missing O atom with S added, near the boundary of amorphous Al2O3 on amorphous InGaZnO4, 0.4 Å into the amorphous Al2O3 from interface 2 by TASK (remark: one site in one model; one charge is only metastable; the glass itself may hold the carrier; the defect moves or rebonds away from this site; includes a wider rearrangement of the stack; the same calculation in HSE06 missed its lab check) => thermodynamic charge-state transition energy (+3/+2) measured from the valence band top of amorphous InGaZnO4 -0.48 eV